Calculated properties

Calculations on HgAl4As4S (space group R3m) with r2SCAN yield a hole mass (harmonic mean over directions) of 0.267 m_e.
With SG4, we obtain for Cs2Rb2OAt2 (space group I4/mmm) (remark: doubtful) a hole mass (harmonic mean over directions) of 1.491 m_e.
With PBEsol, we obtain for Rb5BrI4 (space group I4/mmm) a hole mass (harmonic mean over directions) of 1.216 m_e, a shear modulus (Hill average) of 5.52 GPa, a Young's modulus (Hill average) of 14.26 GPa, an elastic constant C11 of 18.47 GPa and an elastic constant C12 of 12.53 GPa.
With PBEsol, we obtain for Ga2Al4P5As (space group P3m1) a hole mass (harmonic mean over directions) of 0.342 m_e, a shear modulus (Hill average) of 46.56 GPa, a Young's modulus (Hill average) of 117.8 GPa, an elastic constant C11 of 154.3 GPa and an elastic constant C12 of 52.57 GPa.
With PBEsol, we obtain for KYIn2I6 (space group R3) a hole mass (harmonic mean over directions) of 0.769 m_e, a shear modulus (Hill average) of 2.48 GPa, a Young's modulus (Hill average) of 6.95 GPa, an elastic constant C11 of 17.90 GPa, an elastic constant C12 of 14.74 GPa and an elastic constant C13 of 9.69 GPa.
With LDA, we obtain for Sr2AuO2Br (space group R-3m) (remark: doubtful) a hole mass (harmonic mean over directions) of 5.710 m_e.
With PBEsol, we obtain for Na4Mg2Zn2SbAs3 (space group Fmm2) (remark: doubtful: the gap is so narrow that the bands may be inverted) a hole mass (harmonic mean over directions) of 0.091 m_e.
Calculations on CaMgSe2 (space group R-3m) with LMBJ yield a hole mass (harmonic mean over directions) of 0.519 m_e.
With optB88-vdW, we obtain for Li3Zr3Pd2PtGa3 (space group Imm2) (remark: doubtful) a hole mass (harmonic mean over directions) of 0.845 m_e.
Calculations on TiGe3C4 (space group P3m1) with GFN1-xTB (tight binding) yield a hole mass (harmonic mean over directions) of 0.828 m_e, a shear modulus (Hill average) of 81.35 GPa, a Young's modulus (Hill average) of 208.3 GPa, an elastic constant C11 of 295.7 GPa and an elastic constant C12 of 105.7 GPa.
With PBEsol, we obtain for BiTeF (space group P63mc) a hole mass (harmonic mean over directions) of 0.451 m_e, a shear modulus (Hill average) of 9.44 GPa, a Young's modulus (Hill average) of 25.49 GPa, an elastic constant C11 of 72.37 GPa and an elastic constant C12 of 25.93 GPa.
Calculations on NaLi5Cl3Br3 (space group P1) with BEEF-vdW (remark: doubtful) yield a hole mass (harmonic mean over directions) of 1.922 m_e.
Calculations on BaSnPbO3 (space group Cc) with PBEsol yield a hole mass (harmonic mean over directions) of 0.705 m_e, a shear modulus (Hill average) of 17.81 GPa, a Young's modulus (Hill average) of 45.43 GPa, a highest zone-centre vibration of the computed cell of 559.1 cm⁻¹, an energy of mixing from BaSn2O3 and BaPb2O3 in the C2/c structure of -9.394 meV/atom and a Poisson's ratio (Hill average) of 0.275.
Calculations on In3GaSe3S (space group R3m) with mTASK yield a hole mass (harmonic mean over directions) of 0.415 m_e.
Calculations on InGa5AlP7 (space group R3m) with PBEsol yield a hole mass (harmonic mean over directions) of 0.314 m_e, a shear modulus (Hill average) of 47.59 GPa, a Young's modulus (Hill average) of 119.5 GPa, an elastic constant C11 of 152.4 GPa and an elastic constant C12 of 49.13 GPa.
Calculations on K2SCl4I2 (space group I4/m) with PBEsol (remark: doubtful) yield a hole mass (harmonic mean over directions) of 1.349 m_e.
With rMS-RPBEl, we obtain for BaZrAs2O8 (space group P-3) a hole mass (harmonic mean over directions) of 2.160 m_e.
With r2SCAN, we obtain for InAlBAs3 (space group Pmn21) a hole mass (harmonic mean over directions) of 0.156 m_e.
Calculations on Mg2AgInSe4 (space group I-42m) with r2SCAN yield a hole mass (harmonic mean over directions) of 0.447 m_e.
With r2SCAN, we obtain for PbCd2Se3 (space group P3m1) a hole mass (harmonic mean over directions) of 0.997 m_e.
Calculations on Ba2B2S5 (space group P1) with TASK yield a hole mass (harmonic mean over directions) of 1.288 m_e.
Calculations on Li2CdSiSe3Te (space group Cm) with r2SCAN yield a hole mass (harmonic mean over directions) of 1.012 m_e and a highest zone-centre vibration of the computed cell of 427.6 cm⁻¹.
With HLE17, we obtain for CsBeP (space group P-6m2) (remark: doubtful) a hole mass (harmonic mean over directions) of 0.527 m_e.
With AM05, we obtain for Mg3BN3 (space group P63/m) a hole mass (harmonic mean over directions) of 1.955 m_e and an energy relative to the P4/mmm structure of -58.94 meV/atom.